Simulation summary

Task: estimate the r²SCAN result for TiW4 (I4/m).
Answer: bulk modulus B 268 GPa